1. ordered Cs0.5Na0.5I (P4/mmm, #123): GGA-PBEsol bulk elastic modulus 12 GPa
2. cubic Laves phase YRh2: PET-OMAD-S (machine-learned potential) bulk elastic modulus 162 GPa
3. B2 CaCd (Pm-3m): GGA-PBEsol bulk elastic modulus 36 GPa
4. Au2BiSn (P-6m2, #187): MACE-MPA-0 (machine-learned potential) bulk elastic modulus 68 GPa
5. Li2SiO3 (Cmc2_1, #36): GGA-PBEsol bulk elastic modulus 79 GPa
6. LaScO3 (P-6m2, #187): LDA bulk elastic modulus 125 GPa
7. ordered Mg0.25Cd0.75Te (P-43m, #215): GGA-PBEsol bulk elastic modulus 40 GPa
8. rock-salt TiC: GFN1-xTB (tight binding) bulk elastic modulus 273 GPa; vs measured: bulk modulus = 242 GPa (NaCl structure, from elastic constants)
9. HfTiN2 (P4/nmm), 2 + 2 superlattice: GGA-PBEsol bulk elastic modulus 276 GPa
10. Y4As3P (Pm-3m): PET-OMAD-S (machine-learned potential) bulk elastic modulus 85 GPa
11. W2Al3 (I4/mmm, #139): GGA-PBEsol bulk elastic modulus 164 GPa
12. Au (Fm-3m), at 1.5 GPa: PET-OMAD-S (machine-learned potential) bulk elastic modulus 168 GPa; vs measured: Au (Fm-3m) at ambient pressure: bulk modulus = 167 GPa